Computed values

Compound	Symmetry	System	Theory	Result
CaYCo	Cmcm	no spin	MS0	electronic density of states near the Fermi level (within about 0.4 eV) 0.977 states/eV per atom
intermetallic CoPdAu2Sn4	C2/m, monoclinic	(100) biaxial strain, ε = -1.6%	SevenNet-l3i5 (machine-learned potential)	ΔE vs. the undeformed cell 4.336 meV atom⁻¹; average of the two in-plane principal stresses (tension taken as positive) -2.018 GPa